Computed values

According to transition-state theory on rev-vdW-DF2//r2SCAN+rVV10, the etch step (*Ge)3GeBr + H2O(g) → (*Ge)3Ge(OH) + HBr(g) (H2O replacing Br) on Ge(111) with one Br bonded to every outermost Ge atom (lateral cell area of 1.25 nm²) (remark: r2SCAN+rVV10 missed its lab check on barriers) has a log10 of the rate per vacant site in s⁻¹ for barrier crossing from the gas phase, 1 Torr and 25 °C of -17.4, a log10 of the rate per vacant site in s⁻¹ for barrier crossing from the gas phase, 1 Torr and 250 °C of -9.5, a log10 of the rate per vacant site in s⁻¹ for barrier crossing from the gas phase, 1 Torr and 600 °C of -5.1 and a log10 of the rate constant (s⁻¹) from the adsorbed state at 25 °C of -10.1.
At the transition-state theory on HSE06-D3(BJ)//r2SCAN+rVV10 with a CCSD(T) cluster correction level, the etch step (*O)SiF3 + HCl(g) → *OH + SiClF3(g) (HCl breaking the last Si-O back bond; once the site has reacted with 2 HF) on amorphous SiO2 surface bearing 1.4 free OH groups per square nanometer (at the Si atom initially coordinated to three F at 1.56, 1.57 and 1.58 Å and one O at 1.59 Å, breaking the 1.59 Å bond, 1.45 nm² supercell) (remark: r2SCAN+rVV10 missed its lab check on barriers; one patch of a glass that a learned potential made; one site of one small amorphous model; the surface is metastable, as it has a lower form) shows a base-10 logarithm of the reaction rate in s⁻¹ per unoccupied site, starting from the gaseous reactant at 1 Torr and 25 °C of -20.3, a base-10 logarithm of the reaction rate in s⁻¹ per unoccupied site, starting from the gaseous reactant at 1 Torr and 250 °C of -10.8, a base-10 logarithm of the reaction rate in s⁻¹ per unoccupied site, starting from the gaseous reactant at 1 Torr and 600 °C of -5.6, a log10 of the rate constant in s⁻¹ for reaction from the adsorbed state at 25 °C of -14.0 and a log10 of the rate constant in s⁻¹ for reaction from the adsorbed state at 250 °C of -3.3.
At the transition-state theory on r2SCAN+rVV10 level, the etch step CF3I(g) → CF3 (on 1 O) + I (on 1 Al), with the surface's O-Al and O-Al formed (CF3I breaking its C-I bond) on α-Al2O3 (0001) surface without adsorbates (periodic slab with a lateral area of 1.37 nm²) (remark: not checked against measurements; the saddle may be that of another motion) shows a base-10 logarithm of the reaction rate in s⁻¹ per unoccupied site, starting from the gaseous reactant at 1 Torr and 25 °C of -21.9, a base-10 logarithm of the reaction rate in s⁻¹ per unoccupied site, starting from the gaseous reactant at 1 Torr and 250 °C of -11.8, a base-10 logarithm of the reaction rate in s⁻¹ per unoccupied site, starting from the gaseous reactant at 1 Torr and 600 °C of -6.3, a log10 of the rate constant in s⁻¹ for reaction from the adsorbed state at 25 °C of -20.6, a log10 of the rate constant in s⁻¹ for reaction from the adsorbed state at 250 °C of -6.3 and a log10 of the rate constant in s⁻¹ for reaction from the adsorbed state at 600 °C of 1.3.
At the transition-state theory on r2SCAN+rVV10 level, the etch step CF4(g) → CF3 (on 3 Ti) + F (on 3 Ti) (CF4 breaking its C-F bond) on Ti-terminated TiN(111) surface, free of adsorbates (lateral cell area of 0.93 nm²) (remark: not checked against measurements; r2SCAN+rVV10's magnetism here may be an artefact) shows a log10 of the rate per vacant site in s⁻¹ for barrier crossing from the gas phase, 1 Torr and 25 °C of -6.1, a log10 of the rate per vacant site in s⁻¹ for barrier crossing from the gas phase, 1 Torr and 250 °C of -2.0, a log10 of the rate per vacant site in s⁻¹ for barrier crossing from the gas phase, 1 Torr and 600 °C of 0.3, a log10 of the rate constant (s⁻¹) from the adsorbed state at 25 °C of 1.5 and a log10 of the rate constant (s⁻¹) from the adsorbed state at 250 °C of 6.3.
According to transition-state theory on RPBE//r2SCAN+rVV10, the etch step F2(g) → F (on a further Ge) + F (on its neighbour Si and the site's own Ge), with the surface's Si-Ge (the named bond) parted (the first reaction of F2 near the Ge-Si back bond of (*Si)2(*SiF)GeF) on Si0.5Ge0.5(100)-(2×1), with one F on each dimer atom (near the site: one Si atom starts bonded to Si at 2.35, Ge at 2.39, Ge at 2.40, Ge at 2.40 Å, 1.22 nm² cell) (remark: r2SCAN+rVV10 missed its lab check on barriers; another bond may react more easily; one random arrangement of the alloy) has a log10 of the rate per vacant site in s⁻¹ for barrier crossing from the gas phase, 1 Torr and 25 °C of -2.1, a log10 of the rate per vacant site in s⁻¹ for barrier crossing from the gas phase, 1 Torr and 250 °C of 0.2 and a log10 of the rate per vacant site in s⁻¹ for barrier crossing from the gas phase, 1 Torr and 600 °C of 1.5.
According to transition-state theory on r2SCAN+rVV10, the reaction O-H* + GeBr4 → O-GeBr3* + HBr (first ligand exchange) on hydroxylated monoclinic HfO2(-111), with 2.3 terminal OH and 2.3 bridging OH per nm² (1.31 nm² cell) (remark: this method missed its lab check on barriers; other bonds change too; the products lie above the transition state) has a base-10 logarithm of the forward reaction rate (s⁻¹ per vacant site) for the gaseous reactant at 1 Torr and 300 °C of 4.2, a base-10 logarithm of the forward reaction rate (s⁻¹ per vacant site) for the gaseous reactant at 1 Torr and 400 °C of 3.6, a log k (k in s⁻¹) for crossing the barrier from an intermediate, 100 °C of 3.9, a log k (k in s⁻¹) for crossing the barrier from an intermediate, 200 °C of 6.0, a log k (k in s⁻¹) for crossing the barrier from an intermediate, 300 °C of 7.4 and a log k (k in s⁻¹) for crossing the barrier from an intermediate, 400 °C of 8.3.
According to transition-state theory on RPBE//r2SCAN+rVV10, the reaction Si2H6(g) → Si2H5* + H* (dissociative adsorption; Si2H5 goes to the Ge atom and H to the B atom) at the two atoms of one dimer (bare Ge and bare B) on clean Ge(001)-2×1 (2.56 nm² cell) (remark: r2SCAN+rVV10 missed its lab check on barriers; a barrierless path may exist; one fragment hasn't reached its own site) has a log₁₀ of the rate of crossing the barrier from the gas, per free site, in s⁻¹, at p = 1 Torr and T = 300 °C of -2.2, a log₁₀ of the rate of crossing the barrier from the gas, per free site, in s⁻¹, at p = 1 Torr and T = 400 °C of -1.5 and a log₁₀ of the rate of crossing the barrier from the gas, per free site, in s⁻¹, at p = 1 Torr and T = 500 °C of -1.0.
At the transition-state theory on r2SCAN+rVV10 level, the etch step CF4(g) → CF3 (near the surface, with no covalent bond to it) + F (on 1 Ga) (CF4 breaking its C-F bond) on GaP(110) at zero adsorbate coverage (lateral cell area of 1.25 nm²) (remark: not checked against measurements; a spin crossing wasn't calculated) shows a log10 of the rate per vacant site in s⁻¹ for barrier crossing from the gas phase, 1 Torr and 25 °C of -26.6, a log10 of the rate per vacant site in s⁻¹ for barrier crossing from the gas phase, 1 Torr and 250 °C of -13.4, a log10 of the rate per vacant site in s⁻¹ for barrier crossing from the gas phase, 1 Torr and 600 °C of -6.1, a log10 of the rate constant (s⁻¹) from the adsorbed state at 25 °C of -20.0 and a log10 of the rate constant (s⁻¹) from the adsorbed state at 250 °C of -5.6.
According to transition-state theory on rev-vdW-DF2//r2SCAN+rVV10, the ligand transfer F* + AlCl(CH3)2 → CH3* + AlFCl(CH3), which hands CH3 to a top Sn atom (originally bonded to 6 F) on (001)-oriented SnF4 surface (lateral cell area of 1.65 nm²) (remark: r2SCAN+rVV10 missed its lab check on barriers; a higher saddle may lie on the way; the barrier may be largely the molecule's release from another site) has a log10 of the rate per vacant site in s⁻¹ for barrier crossing from the gas phase, 1 Torr and 150 °C of -0.9, a log10 of the rate per vacant site in s⁻¹ for barrier crossing from the gas phase, 1 Torr and 250 °C of -1.0, a log10 of the rate per vacant site in s⁻¹ for barrier crossing from the gas phase, 1 Torr and 350 °C of -1.0, a log10 of the rate constant (s⁻¹) from the adsorbed state at 150 °C of 4.5, a log10 of the rate constant (s⁻¹) from the adsorbed state at 250 °C of 5.8 and a log10 of the rate constant (s⁻¹) from the adsorbed state at 350 °C of 6.8.
According to transition-state theory on HSE06-D3(BJ)//r2SCAN+rVV10, the reaction AlCl3(g) + H* → AlCl2* + HCl(g) (exchange with a surface group; the molecule's Cl atom bonds to the surface group's H atom, and the rest of the molecule stays on the surface) at a surface In atom on H-precovered InN(0001) (θ_H = 0.75 ML, cell area 1.30 nm²) (remark: not checked against measurements) has a log₁₀ of the rate of crossing the barrier from the gas, per free site, in s⁻¹, at p = 1 Torr and T = 550 °C of 2.1, a log₁₀ of the rate of crossing the barrier from the gas, per free site, in s⁻¹, at p = 1 Torr and T = 700 °C of 2.1, a log10 of the rate constant in s⁻¹ from the adsorbed state at 400 °C of 0.5, a log10 of the rate constant in s⁻¹ from the adsorbed state at 550 °C of 2.7 and a log10 of the rate constant in s⁻¹ from the adsorbed state at 700 °C of 4.3.
At the transition-state theory on rev-vdW-DF2//r2SCAN+rVV10 level, the etch step (*N)SiF3 + HF(g) → *NH + SiF4(g) (HF breaking the last Si-N back bond, with a neighbouring group of the surface as the proton's relay; once the site has reacted with 2 HF) on amorphous Si3N4 with 4.3 NH2 and 4.3 NH per nm² (at the Si that starts bonded to F at 1.57, F at 1.58, F at 1.59 and N at 1.68 Å, whose 1.68 Å bond breaks, 1.16 nm² cell) (remark: r2SCAN+rVV10 missed its lab check on barriers; a higher saddle may lie on the way; its edge-sharing tetrahedra may be unusually reactive; one patch of a glass that a learned potential made; one site of one small amorphous model; the reference surface relaxed to a lower form; the surface is metastable, as it has a lower form) shows a base-10 logarithm of the reaction rate in s⁻¹ per unoccupied site, starting from the gaseous reactant at 1 Torr and 250 °C of 4.3, a base-10 logarithm of the reaction rate in s⁻¹ per unoccupied site, starting from the gaseous reactant at 1 Torr and 600 °C of 3.3, a log10 of the rate constant in s⁻¹ for reaction from the adsorbed state at 25 °C of 3.2, a log10 of the rate constant in s⁻¹ for reaction from the adsorbed state at 250 °C of 6.8 and a log10 of the rate constant in s⁻¹ for reaction from the adsorbed state at 600 °C of 8.8.
At the transition-state theory on HSE06-D3(BJ)//r2SCAN+rVV10 level, the ligand transfer Cl* + HCOOH → HCOO* + HCl, which hands HCOO to a top Ga atom (originally bonded to 3 N and 2 Cl) on Cl-covered GaN(0001) having three Cl atoms for each four uppermost Ga (lateral cell area of 1.05 nm²) (remark: r2SCAN+rVV10 missed its lab check on barriers; a higher saddle may lie on the way; the polar slab has an unscreened field) shows a log10 of the rate per vacant site in s⁻¹ for barrier crossing from the gas phase, 1 Torr and 150 °C of -6.2, a log10 of the rate per vacant site in s⁻¹ for barrier crossing from the gas phase, 1 Torr and 250 °C of -5.0, a log10 of the rate per vacant site in s⁻¹ for barrier crossing from the gas phase, 1 Torr and 350 °C of -4.2, a log10 of the rate constant (s⁻¹) from the adsorbed state at 150 °C of -1.2, a log10 of the rate constant (s⁻¹) from the adsorbed state at 250 °C of 1.6 and a log10 of the rate constant (s⁻¹) from the adsorbed state at 350 °C of 3.4.
According to transition-state theory on RPBE//r2SCAN+rVV10, the etch step (*Si)2(*SiH)Si• + SF6(g) → (*Si)2(*SiH)SiF + SF5(g) (the dangling bond taking F from SF6) on Si(100)-(2×1), with one H on each dimer atom (1.18 nm² cell) (remark: r2SCAN+rVV10 missed its lab check on barriers; semilocal DFT tends to lower or remove radicals' barriers) has a base-10 logarithm of the reaction rate in s⁻¹ per unoccupied site, starting from the gaseous reactant at 1 Torr and 25 °C of 1.0, a base-10 logarithm of the reaction rate in s⁻¹ per unoccupied site, starting from the gaseous reactant at 1 Torr and 250 °C of 2.2 and a base-10 logarithm of the reaction rate in s⁻¹ per unoccupied site, starting from the gaseous reactant at 1 Torr and 600 °C of 3.1.
According to transition-state theory on r2SCAN+rVV10, the ligand transfer F* + TiCl4 → Cl* + TiFCl3, which hands Cl to a top Al atom (originally bonded to 5 F) on AlF3 in amorphous form (lateral cell area of 1.39 nm²) (remark: this method missed its lab check on barriers; a lower path may exist; one site of one small amorphous model; the barrier may be largely the molecule's release from another site; the products lie above the transition state) has a log10 of the rate per vacant site in s⁻¹ for barrier crossing from the gas phase, 1 Torr and 150 °C of 1.0, a log10 of the rate per vacant site in s⁻¹ for barrier crossing from the gas phase, 1 Torr and 250 °C of 1.0, a log10 of the rate per vacant site in s⁻¹ for barrier crossing from the gas phase, 1 Torr and 350 °C of 1.0, a log10 of the rate constant (s⁻¹) from the adsorbed state at 150 °C of 3.3, a log10 of the rate constant (s⁻¹) from the adsorbed state at 250 °C of 5.0 and a log10 of the rate constant (s⁻¹) from the adsorbed state at 350 °C of 6.2.
According to transition-state theory on HSE06-D3(BJ)//r2SCAN+rVV10, the reaction O-H* + InMe3 → O-InMe2* + CH4 (first ligand exchange) on hydroxylated wurtzite ZnO(10-10), with 3.0 terminal OH, 3.0 bridging OH and 3.0 H2O per nm² (1.34 nm² cell) (remark: r2SCAN+rVV10 missed its lab check on barriers) has a log₁₀ of the rate of crossing the barrier from the gas, per free site, in s⁻¹, at p = 1 Torr and T = 200 °C of 3.9, a log₁₀ of the rate of crossing the barrier from the gas, per free site, in s⁻¹, at p = 1 Torr and T = 300 °C of 3.2 and a log₁₀ of the rate of crossing the barrier from the gas, per free site, in s⁻¹, at p = 1 Torr and T = 400 °C of 2.8.
According to transition-state theory on rev-vdW-DF2//r2SCAN+rVV10, the reaction PH3(g) → PH2* + H* (dissociative adsorption; PH2 goes to the Ga atom and H to the Sb atom) at two bonded surface atoms (bare Ga and bare Sb) on bare GaAs(110) (1.35 nm² slab cell) (remark: r2SCAN+rVV10 missed its lab check on barriers) has a log₁₀ of the rate of crossing the barrier from the gas, per free site, in s⁻¹, at p = 1 Torr and T = 400 °C of -2.6, a log₁₀ of the rate of crossing the barrier from the gas, per free site, in s⁻¹, at p = 1 Torr and T = 550 °C of -1.5, a log₁₀ of the rate of crossing the barrier from the gas, per free site, in s⁻¹, at p = 1 Torr and T = 700 °C of -0.8, a log10 of the rate constant in s⁻¹ from the adsorbed state at 400 °C of 3.3, a log10 of the rate constant in s⁻¹ from the adsorbed state at 550 °C of 5.0 and a log10 of the rate constant in s⁻¹ from the adsorbed state at 700 °C of 6.2.
At the transition-state theory on RPBE//r2SCAN+rVV10 level, the etch step CH2F2(g) → CH2F (on 1 O and 1 Ti) + F (on 1 Ti) (CH2F2 breaking its C-F bond) on (001)-oriented tetragonal SrTiO3 with a clean TiO2-terminated surface (lateral cell area of 1.21 nm²) (remark: not checked against measurements) shows a log10 of the rate per vacant site in s⁻¹ for barrier crossing from the gas phase, 1 Torr and 25 °C of -23.0, a log10 of the rate per vacant site in s⁻¹ for barrier crossing from the gas phase, 1 Torr and 250 °C of -12.7 and a log10 of the rate per vacant site in s⁻¹ for barrier crossing from the gas phase, 1 Torr and 600 °C of -7.0.
At the transition-state theory on ωB97M-V//r2SCAN+rVV10 with a CCSD(T) cluster correction level, the etch step (*C)2CF2 + H(g) → (*C)CHF2 + *C• (H• breaking the C-C back bond; once the site has reacted with 1 F2) on diamond(100)-(2×1) surface whose dimer atoms each carry one F (lateral cell area of 1.01 nm²) (remark: this method missed its lab check on barriers; semilocal DFT tends to lower or remove radicals' barriers) shows a log10 of the rate per vacant site in s⁻¹ for barrier crossing from the gas phase, 1 Torr and 25 °C of -25.7, a log10 of the rate per vacant site in s⁻¹ for barrier crossing from the gas phase, 1 Torr and 250 °C of -12.6 and a log10 of the rate per vacant site in s⁻¹ for barrier crossing from the gas phase, 1 Torr and 600 °C of -5.6.
According to transition-state theory on rev-vdW-DF2//r2SCAN+rVV10, the reaction Zn(CH3)2(g) → ZnCH3* + CH3* (dissociative adsorption; ZnCH3 goes to the Sb atom and CH3 to the Ga atom) at two bonded surface atoms (bare Ga and bare Sb) on bare GaSb(110) (1.58 nm² slab cell) (remark: r2SCAN+rVV10 missed its lab check on barriers) has a log₁₀ of the rate of crossing the barrier from the gas, per free site, in s⁻¹, at p = 1 Torr and T = 400 °C of 2.4, a log₁₀ of the rate of crossing the barrier from the gas, per free site, in s⁻¹, at p = 1 Torr and T = 550 °C of 2.3, a log₁₀ of the rate of crossing the barrier from the gas, per free site, in s⁻¹, at p = 1 Torr and T = 700 °C of 2.3, a log10 of the rate constant in s⁻¹ from the adsorbed state at 400 °C of 9.8, a log10 of the rate constant in s⁻¹ from the adsorbed state at 550 °C of 10.3 and a log10 of the rate constant in s⁻¹ from the adsorbed state at 700 °C of 10.6.
At the transition-state theory on r2SCAN+rVV10 level, the ligand transfer F* + SiH4 → H* + SiH3F, which hands H to a top Ga atom (originally bonded to 3 F and 2 O) on fluorinated β-phase Ga2O3(010) with 11.6 F per square nanometre (lateral cell area of 1.37 nm²) (remark: this method missed its lab check on barriers; the surface is metastable, as it has a lower form) shows a log10 of the rate per vacant site in s⁻¹ for barrier crossing from the gas phase, 1 Torr and 150 °C of 3.9, a log10 of the rate per vacant site in s⁻¹ for barrier crossing from the gas phase, 1 Torr and 250 °C of 3.7, a log10 of the rate per vacant site in s⁻¹ for barrier crossing from the gas phase, 1 Torr and 350 °C of 3.6, a log10 of the rate constant (s⁻¹) from the adsorbed state at 150 °C of 7.0, a log10 of the rate constant (s⁻¹) from the adsorbed state at 250 °C of 8.1 and a log10 of the rate constant (s⁻¹) from the adsorbed state at 350 °C of 8.8.
At the transition-state theory on rev-vdW-DF2//r2SCAN+rVV10 level, the etch step Cl2(g) → Cl (on 1 In and 1 O) + Cl (on 2 In), with the surface's In-O parted (Cl2 breaking its Cl-Cl bond) on clean bixbyite In2O3(111) surface (periodic slab with a lateral area of 1.78 nm²) (remark: not checked against measurements; a barrierless path may exist; a lower path may exist) shows a base-10 logarithm of the reaction rate in s⁻¹ per unoccupied site, starting from the gaseous reactant at 1 Torr and 600 °C of 4.5, a log10 of the rate constant in s⁻¹ for reaction from the adsorbed state at 25 °C of 10.1, a log10 of the rate constant in s⁻¹ for reaction from the adsorbed state at 250 °C of 10.8 and a log10 of the rate constant in s⁻¹ for reaction from the adsorbed state at 600 °C of 11.2.
At the transition-state theory on RPBE//r2SCAN+rVV10 level, the reaction CCl4(g) → CCl3* + Cl* (dissociative adsorption) at the two atoms of one dimer (bare As and bare As) on c(4×4)β reconstruction of clean GaAs(001) (middle dimer of the dimer group, 1.28 nm² slab cell) (remark: r2SCAN+rVV10 missed its lab check on barriers; its electronic state is in doubt; the path was followed in a higher electronic state; the saddle may be that of another motion; this method's largest rise lies between other states) shows a log₁₀ of the rate of crossing the barrier from the gas, per free site, in s⁻¹, at p = 1 Torr and T = 400 °C of -8.1, a log₁₀ of the rate of crossing the barrier from the gas, per free site, in s⁻¹, at p = 1 Torr and T = 550 °C of -6.0 and a log₁₀ of the rate of crossing the barrier from the gas, per free site, in s⁻¹, at p = 1 Torr and T = 700 °C of -4.5.
According to transition-state theory on HSE06-D3(BJ)//r2SCAN+rVV10, the reaction NH3(g) → NH2* + H* (dissociative adsorption; NH2 goes to the Al atom and H to the As atom) at two bonded surface atoms (bare Al and bare As) on clean AlAs(110) (1.36 nm² cell) (remark: r2SCAN+rVV10 missed its lab check on barriers) has a base-10 logarithm of the forward reaction rate (s⁻¹ per vacant site) for the gaseous reactant at 1 Torr and 550 °C of 2.0, a base-10 logarithm of the forward reaction rate (s⁻¹ per vacant site) for the gaseous reactant at 1 Torr and 700 °C of 2.2, a log10 of the rate constant (s⁻¹) for reaction from the adsorbed state at 400 °C of -0.2, a log10 of the rate constant (s⁻¹) for reaction from the adsorbed state at 550 °C of 2.3 and a log10 of the rate constant (s⁻¹) for reaction from the adsorbed state at 700 °C of 4.1.
At the transition-state theory on HSE06-D3(BJ)//r2SCAN+rVV10 level, the ligand transfer F* + SOCl2 → Cl* + SOFCl, which hands Cl to a top La atom (originally bonded to 9 F) on (0001)-oriented LaF3 surface (lateral cell area of 1.33 nm²) (remark: r2SCAN+rVV10 missed its lab check on barriers; a lower path may exist) shows a log10 of the rate per vacant site in s⁻¹ for barrier crossing from the gas phase, 1 Torr and 150 °C of -11.2, a log10 of the rate per vacant site in s⁻¹ for barrier crossing from the gas phase, 1 Torr and 250 °C of -8.8, a log10 of the rate per vacant site in s⁻¹ for barrier crossing from the gas phase, 1 Torr and 350 °C of -7.2, a log10 of the rate constant (s⁻¹) from the adsorbed state at 150 °C of -7.7, a log10 of the rate constant (s⁻¹) from the adsorbed state at 250 °C of -3.8 and a log10 of the rate constant (s⁻¹) from the adsorbed state at 350 °C of -1.1.
At the transition-state theory on r2SCAN+rVV10 level, the ligand transfer O* + CF4 → O-CF3* + F*, which hands F to a top Mg atom (originally bonded to 5 O) on bare MgO(100) (1.41 nm² cell) (remark: not checked against measurements) shows a log10 of the rate per vacant site in s⁻¹ for barrier crossing from the gas phase, 1 Torr and 150 °C of -22.0, a log10 of the rate per vacant site in s⁻¹ for barrier crossing from the gas phase, 1 Torr and 250 °C of -17.5, a log10 of the rate per vacant site in s⁻¹ for barrier crossing from the gas phase, 1 Torr and 350 °C of -14.3, a log10 of the rate constant (s⁻¹) from the adsorbed state at 150 °C of -14.7, a log10 of the rate constant (s⁻¹) from the adsorbed state at 250 °C of -9.7 and a log10 of the rate constant (s⁻¹) from the adsorbed state at 350 °C of -6.3.
According to transition-state theory on RPBE//r2SCAN+rVV10, the ligand transfer F* + SiCl3(CH3) → Cl* + SiFCl2(CH3), which hands Cl to a top Li atom (originally bonded to 5 F) on LiF(100) (1.18 nm² cell) (remark: r2SCAN+rVV10 missed its lab check on barriers; a lower path may exist) has a log10 of the rate per vacant site in s⁻¹ for barrier crossing from the gas phase, 1 Torr and 150 °C of -14.5, a log10 of the rate per vacant site in s⁻¹ for barrier crossing from the gas phase, 1 Torr and 250 °C of -11.4 and a log10 of the rate per vacant site in s⁻¹ for barrier crossing from the gas phase, 1 Torr and 350 °C of -9.4.
According to transition-state theory on rev-vdW-DF2//r2SCAN+rVV10, the reaction N-AlH2(NEtMe2)* + NH3 → N-AlH(NH2)(NEtMe2)* + H2 (co-reactant's ligand exchange; following N-H* + AlH3(NEtMe2) → N-AlH2(NEtMe2)* + H2; the grafted Al is bonded to one N and two NH2 of the surface) on (NH2 + H)/AlN(10-10) at a coverage of one NH2 on each surface Al and one H on each surface N (periodic cell with a 0.93 nm² cross section) (remark: r2SCAN+rVV10 missed its lab check on barriers; a ligand had already left the adsorbed group, unlike in the equation; the reference surface relaxed to a lower form; the starting fragment isn't quite the equation's) has a base-10 logarithm of the forward reaction rate (s⁻¹ per vacant site) for the gaseous reactant at 1 Torr and 100 °C of -2.5, a base-10 logarithm of the forward reaction rate (s⁻¹ per vacant site) for the gaseous reactant at 1 Torr and 200 °C of -1.7, a base-10 logarithm of the forward reaction rate (s⁻¹ per vacant site) for the gaseous reactant at 1 Torr and 300 °C of -1.1, a base-10 logarithm of the forward reaction rate (s⁻¹ per vacant site) for the gaseous reactant at 1 Torr and 400 °C of -0.7, a log10 of the rate constant (s⁻¹) for reaction from the adsorbed state at 100 °C of 4.7 and a log10 of the rate constant (s⁻¹) for reaction from the adsorbed state at 200 °C of 6.2.
According to transition-state theory on HSE06-D3(BJ)//r2SCAN+rVV10, the etch step (*NH)(*O)Si(OH)2 + H2O(g) → (*NH)Si(OH)3 + *OH (H2O breaking the Si-O back bond, with a neighbouring group of the surface as the proton's relay; once the site has reacted with 1 H2O) on amorphous Si2N2O with 1.7 NH2, 3.4 OH and 3.4 NH per nm² (at the Si that starts bonded to O at 1.62, O at 1.63, O at 1.66 and N at 1.71 Å, whose 1.66 Å bond breaks, 1.18 nm² cell) (remark: r2SCAN+rVV10 missed its lab check on barriers; its edge-sharing tetrahedra may be unusually reactive; one patch of a glass that a learned potential made; one site of one small amorphous model; the surface is metastable, as it has a lower form) has a base-10 logarithm of the reaction rate in s⁻¹ per unoccupied site, starting from the gaseous reactant at 1 Torr and 250 °C of -11.7, a base-10 logarithm of the reaction rate in s⁻¹ per unoccupied site, starting from the gaseous reactant at 1 Torr and 600 °C of -6.4, a log10 of the rate constant in s⁻¹ for reaction from the adsorbed state at 25 °C of -22.5, a log10 of the rate constant in s⁻¹ for reaction from the adsorbed state at 250 °C of -7.8 and a log10 of the rate constant in s⁻¹ for reaction from the adsorbed state at 600 °C of 0.1.
According to transition-state theory on RPBE//r2SCAN+rVV10, the reaction O-H* + ZnMe2 → O-ZnMe* + CH4 (first ligand exchange) on non-crystalline InGaZnO4 bearing 6.9 surface OH groups per nm² (periodic cell with a 1.16 nm² cross section) (remark: r2SCAN+rVV10 missed its lab check on barriers; one patch of a glass that a learned potential made) has a base-10 logarithm of the forward reaction rate (s⁻¹ per vacant site) for the gaseous reactant at 1 Torr and 100 °C of -9.5, a base-10 logarithm of the forward reaction rate (s⁻¹ per vacant site) for the gaseous reactant at 1 Torr and 200 °C of -7.3, a base-10 logarithm of the forward reaction rate (s⁻¹ per vacant site) for the gaseous reactant at 1 Torr and 300 °C of -5.8 and a base-10 logarithm of the forward reaction rate (s⁻¹ per vacant site) for the gaseous reactant at 1 Torr and 400 °C of -4.8.